Calculated properties

At the r²SCAN level, orthorhombic Y<sub>2</sub>TiO<sub>5</sub> shows a compliance coefficient S11 (0 K) of 6.16 1/TPa, a compliance coefficient S22 (0 K) of 5.54 1/TPa, a compliance coefficient S33 (0 K) of 6.14 1/TPa, a compliance coefficient S12 (0 K) of -1.36 1/TPa, a compliance coefficient S13 (0 K) of -1.85 1/TPa and a compliance coefficient S23 (0 K) of -2.22 1/TPa.

At the r²SCAN level, Ti<sub>2</sub>AlN (P6<sub>3</sub>/mmc) shows a (s<sub>11</sub> + s<sub>12</sub>) at T = 0 K of 2.85 1/TPa, a compliance coefficient S13 (0 K) of -0.82 1/TPa and a compliance coefficient S33 (0 K) of 3.72 1/TPa.

At the r²SCAN level, columbite-type magnesium niobate shows a compliance coefficient S11 (0 K) of 6.39 1/TPa, a compliance coefficient S22 (0 K) of 6.16 1/TPa, a compliance coefficient S33 (0 K) of 4.88 1/TPa, a compliance coefficient S12 (0 K) of -2.34 1/TPa, a compliance coefficient S13 (0 K) of -2.04 1/TPa and a compliance coefficient S23 (0 K) of -0.89 1/TPa.

At the r²SCAN level, La<sub>3</sub>Ni<sub>2</sub>B<sub>2</sub>N<sub>3</sub> (I4/mmm) shows a (s<sub>11</sub> + s<sub>12</sub>) at T = 0 K of 4.75 1/TPa, a compliance coefficient S13 (0 K) of -2.50 1/TPa and a compliance coefficient S33 (0 K) of 7.27 1/TPa.

According to r²SCAN, V<sub>3</sub>S (P4<sub>2</sub>/nbc) has a (s<sub>11</sub> + s<sub>12</sub>) at T = 0 K of 3.00 1/TPa, a compliance coefficient S13 (0 K) of -1.30 1/TPa and a compliance coefficient S33 (0 K) of 4.00 1/TPa.

According to r²SCAN, columbite calcium metaniobate has a compliance coefficient S11 (0 K) of 7.10 1/TPa, a compliance coefficient S22 (0 K) of 11.0 1/TPa, a compliance coefficient S33 (0 K) of 6.10 1/TPa, a compliance coefficient S12 (0 K) of -2.36 1/TPa, a compliance coefficient S13 (0 K) of -2.68 1/TPa and a compliance coefficient S23 (0 K) of -1.91 1/TPa.

At the r2SCAN+rVV10 level, GeSe<sub>2</sub> (germanium diselenide) (Fdd2) shows a compliance coefficient S11 (0 K) of 28.6 1/TPa, a compliance coefficient S22 (0 K) of 18.2 1/TPa, a compliance coefficient S33 (0 K) of 52.7 1/TPa, a compliance coefficient S12 (0 K) of -2.94 1/TPa, a compliance coefficient S13 (0 K) of -17.5 1/TPa and a compliance coefficient S23 (0 K) of -3.93 1/TPa.

At the r²SCAN level, 8H-silicon carbide (P6<sub>3</sub>mc) shows a (s<sub>11</sub> + s<sub>12</sub>) at T = 0 K of 1.64 1/TPa, a compliance coefficient S13 (0 K) of -0.14 1/TPa and a compliance coefficient S33 (0 K) of 1.80 1/TPa.

At the r²SCAN level, TaRu7 (P-6m2) shows a (s<sub>11</sub> + s<sub>12</sub>) at T = 0 K of 1.66 1/TPa, a compliance coefficient S13 (0 K) of -0.53 1/TPa and a compliance coefficient S33 (0 K) of 2.04 1/TPa.

According to r²SCAN, Ti5Ge3O (P63/mcm) has a (s<sub>11</sub> + s<sub>12</sub>) at T = 0 K of 2.64 1/TPa, a compliance coefficient S13 (0 K) of -0.70 1/TPa and a compliance coefficient S33 (0 K) of 3.89 1/TPa.

According to r²SCAN, WC-type niobium mononitride has a (s<sub>11</sub> + s<sub>12</sub>) at T = 0 K of 1.32 1/TPa, a compliance coefficient S13 (0 K) of -0.22 1/TPa and a compliance coefficient S33 (0 K) of 1.33 1/TPa.

At the r2SCAN+U level, Sr3Fe3NbSi2O14 (P321) shows a (s<sub>11</sub> + s<sub>12</sub>) at T = 0 K of 6.72 1/TPa, a compliance coefficient S13 (0 K) of -2.47 1/TPa and a compliance coefficient S33 (0 K) of 7.10 1/TPa.

At the r2SCAN+rVV10 level, Ba<sub>2</sub>MnTe<sub>3</sub> (Pnma) shows a compliance coefficient S11 (0 K) of 31.2 1/TPa, a compliance coefficient S22 (0 K) of 22.8 1/TPa, a compliance coefficient S33 (0 K) of 21.9 1/TPa, a compliance coefficient S12 (0 K) of -10.7 1/TPa, a compliance coefficient S13 (0 K) of -8.35 1/TPa and a compliance coefficient S23 (0 K) of -3.69 1/TPa.

At the r2SCAN+rVV10 level, 2H-molybdenum disulphide shows a (s<sub>11</sub> + s<sub>12</sub>) at T = 0 K of 3.58 1/TPa, a compliance coefficient S13 (0 K) of -1.32 1/TPa and a compliance coefficient S33 (0 K) of 27.9 1/TPa.

According to r²SCAN, perovskite bismuth indate (Pna2<sub>1</sub>) has a compliance coefficient S11 (0 K) of 8.90 1/TPa, a compliance coefficient S22 (0 K) of 7.55 1/TPa, a compliance coefficient S33 (0 K) of 14.8 1/TPa, a compliance coefficient S12 (0 K) of -2.65 1/TPa, a compliance coefficient S13 (0 K) of -5.61 1/TPa and a compliance coefficient S23 (0 K) of -2.23 1/TPa.

According to r²SCAN, V<sub>2</sub>B<sub>3</sub> (Cmcm) has a compliance coefficient S11 (0 K) of 2.17 1/TPa, a compliance coefficient S22 (0 K) of 1.59 1/TPa, a compliance coefficient S33 (0 K) of 1.62 1/TPa, a compliance coefficient S12 (0 K) of -0.36 1/TPa, a compliance coefficient S13 (0 K) of -0.38 1/TPa and a compliance coefficient S23 (0 K) of -0.18 1/TPa.

At the r2SCAN+U level, ZnMnGeO4 (Pnma) shows a compliance coefficient S11 (0 K) of 8.95 1/TPa, a compliance coefficient S22 (0 K) of 7.21 1/TPa, a compliance coefficient S33 (0 K) of 4.77 1/TPa, a compliance coefficient S12 (0 K) of -3.26 1/TPa, a compliance coefficient S13 (0 K) of -1.67 1/TPa and a compliance coefficient S23 (0 K) of -1.47 1/TPa.

At the r²SCAN level, chalcopyrite zinc silicon arsenide shows a (s<sub>11</sub> + s<sub>12</sub>) at T = 0 K of 8.26 1/TPa, a compliance coefficient S13 (0 K) of -3.84 1/TPa and a compliance coefficient S33 (0 K) of 12.0 1/TPa.

At the r²SCAN level, PtS (platinum monosulfide) (P4<sub>2</sub>/mmc) shows a (s<sub>11</sub> + s<sub>12</sub>) at T = 0 K of 5.86 1/TPa, a compliance coefficient S13 (0 K) of -2.29 1/TPa and a compliance coefficient S33 (0 K) of 4.93 1/TPa.

At the r2SCAN+rVV10 level, MgCdTe<sub>2</sub> (R3m) shows a (s<sub>11</sub> + s<sub>12</sub>) at T = 0 K of 14.2 1/TPa, a compliance coefficient S13 (0 K) of -6.03 1/TPa and a compliance coefficient S33 (0 K) of 20.7 1/TPa.

At the r²SCAN level, Gd3RuO7 (Cmc21) shows a compliance coefficient S11 (0 K) of 5.06 1/TPa, a compliance coefficient S22 (0 K) of 9.12 1/TPa, a compliance coefficient S33 (0 K) of 4.88 1/TPa, a compliance coefficient S12 (0 K) of -2.18 1/TPa, a compliance coefficient S13 (0 K) of -1.78 1/TPa and a compliance coefficient S23 (0 K) of -1.44 1/TPa.

According to r2SCAN+rVV10, cinnabar (HgS) (P3221) has a (s<sub>11</sub> + s<sub>12</sub>) at T = 0 K of 25.0 1/TPa, a compliance coefficient S13 (0 K) of -8.49 1/TPa and a compliance coefficient S33 (0 K) of 25.1 1/TPa.

At the r²SCAN level, LaIrIn<sub>5</sub> (P4/mmm) shows a (s<sub>11</sub> + s<sub>12</sub>) at T = 0 K of 6.90 1/TPa, a compliance coefficient S13 (0 K) of -2.61 1/TPa and a compliance coefficient S33 (0 K) of 9.82 1/TPa.

At the r²SCAN level, stannite CZGSe shows a (s<sub>11</sub> + s<sub>12</sub>) at T = 0 K of 12.5 1/TPa, a compliance coefficient S13 (0 K) of -7.44 1/TPa and a compliance coefficient S33 (0 K) of 19.9 1/TPa.

According to r²SCAN, Ba2Nb5O9 (P4/mmm) has a (s<sub>11</sub> + s<sub>12</sub>) at T = 0 K of 2.32 1/TPa, a compliance coefficient S13 (0 K) of -0.76 1/TPa and a compliance coefficient S33 (0 K) of 3.75 1/TPa.

According to r²SCAN, η-manganese(II) nitride has a (s<sub>11</sub> + s<sub>12</sub>) at T = 0 K of 3.33 1/TPa, a compliance coefficient S13 (0 K) of -0.51 1/TPa and a compliance coefficient S33 (0 K) of 3.00 1/TPa.

According to r²SCAN, Zr<sub>3</sub>AlC<sub>2</sub> MAX phase has a (s<sub>11</sub> + s<sub>12</sub>) at T = 0 K of 2.81 1/TPa, a compliance coefficient S13 (0 K) of -0.76 1/TPa and a compliance coefficient S33 (0 K) of 4.23 1/TPa.

At the r²SCAN level, alpha-PbO2 (Pbcn) shows a compliance coefficient S11 (0 K) of 11.0 1/TPa, a compliance coefficient S22 (0 K) of 10.6 1/TPa, a compliance coefficient S33 (0 K) of 8.00 1/TPa, a compliance coefficient S12 (0 K) of -5.57 1/TPa, a compliance coefficient S13 (0 K) of -4.48 1/TPa and a compliance coefficient S23 (0 K) of -0.56 1/TPa.

According to r²SCAN, hexagonal zirconium monoxide has a (s<sub>11</sub> + s<sub>12</sub>) at T = 0 K of 2.82 1/TPa, a compliance coefficient S13 (0 K) of -1.06 1/TPa and a compliance coefficient S33 (0 K) of 3.49 1/TPa.

At the r²SCAN level, Hf<sub>5</sub>Te<sub>4</sub> (I4/m) shows a (s<sub>11</sub> + s<sub>12</sub>) at T = 0 K of 8.70 1/TPa, a compliance coefficient S13 (0 K) of -4.67 1/TPa and a compliance coefficient S33 (0 K) of 13.4 1/TPa.

At the r²SCAN level, CuNb<sub>2</sub>O<sub>6</sub> (copper niobate) (Pbcn) shows a compliance coefficient S11 (0 K) of 6.70 1/TPa, a compliance coefficient S22 (0 K) of 4.97 1/TPa, a compliance coefficient S33 (0 K) of 6.28 1/TPa, a compliance coefficient S12 (0 K) of -2.33 1/TPa, a compliance coefficient S13 (0 K) of -1.60 1/TPa and a compliance coefficient S23 (0 K) of -1.07 1/TPa.

According to r²SCAN, ScGe2 (Cmcm) has a compliance coefficient S11 (0 K) of 8.06 1/TPa, a compliance coefficient S22 (0 K) of 11.7 1/TPa, a compliance coefficient S33 (0 K) of 6.29 1/TPa, a compliance coefficient S12 (0 K) of -3.37 1/TPa, a compliance coefficient S13 (0 K) of -1.76 1/TPa and a compliance coefficient S23 (0 K) of -1.74 1/TPa.